{"compound": "Ta2MoSi2 (tantalum molybdenum silicide)", "space_group": "P4/mbm", "method": "PET-OMAD-S (machine-learned potential)", "ΔEf [eV atom⁻¹]": -0.57}
{"compound": "Hf4SbC2As", "space_group": "P-6m2", "method": "DFT (LDA)", "ΔEf [eV atom⁻¹]": -0.97}